CaMgC4 (calcium magnesium carbide) (#65) was studied in RPA@r²SCAN (remark: doubtful: the cell and its end members may not have kept one structure), where its ΔH_mix relative to MgC2 (P42/mnm) and CaC2 (P42/mnm) equals 6.393 meV per atom.